Simulation summary

* aqueous species ScCl(H₂O)₇²⁺, SAP geometry, singlet spin state: B3LYP-D4/C-PCM with 12 explicit outer waters mean Sc–Cl bond distance 2.711 Å, mean Sc–O(water) bond distance 2.253 Å, count of donated hydrogen bonds to outer-sphere water 9, no. of H-bonds accepted from outer H₂O 2